DFT results

Calculations on amorphous Ge34As10Se28Te28 with r2SCAN+rVV10 (remark: a learned potential made the glass) yield a density of 4.924 g/cm3, a Young's modulus of elasticity of 22.3 GPa, a mean number of nearest neighbours of 2.78, a mean bond length of 2.524 Å and a formation energy per atom (E_form) of -0.0431 eV atom⁻¹. With r2SCAN with HSE06's shift, we obtain for amorphous boron silicon phosphorus oxide (B0.53Si0.26P0.21O1.84) (remark: a learned potential made the glass) a calculated Tauc gap energy ET of 7.65 eV and a refractive index at a wavelength of 633 nm of 1.491. With r2SCAN with HSE06's shift, we obtain for a-SiAlON (25.2 at.% Si, 14.8 at.% Al, 34.8 at.% O and 25.2 at.% N) (remark: a learned potential made the glass) a calculated Tauc gap energy ET of 5.39 eV and a refractive index at a wavelength of 633 nm of 1.789. With r2SCAN with HSE06's shift, we obtain for a-HfZrSiON (22 at.% Hf, 7.2 at.% Zr, 6.9 at.% Si, 47.3 at.% O and 16.6 at.% N) (remark: a learned potential made the glass) a calculated Tauc gap energy ET of 3.89 eV and a refractive index at a wavelength of 633 nm of 2.213.